low-density amorphous InGaZnO4 (5.53 g/cm³), O atom (bonded to 2 In and 2 Ga at 1.90 to 2.26 Å), pristine, quenched model 8
functional: LAK on r2SCAN geometries
remark: such values missed their lab check; a learned potential made the glass
¹⁷O quadrupolar coupling constant C_Q: 2.03 MHz